Computed values

At the r2SCAN+DMFT at 600 K with U = 5 eV and a fixed double counting, paramagnetic level, SnPd5Ni2 (P4/mmm) (u: 5.0, double counting: fixed, bands: r2scan, kelvin: 600) shows a DMFT-calculated electronic gap of the paramagnet of 0.0 eV, a maximum single-axis long-lived local moment of the paramagnetic phase from DMFT of 0.52 μB and a largest instantaneous local magnetic moment along one axis from DMFT of 1.06 μB.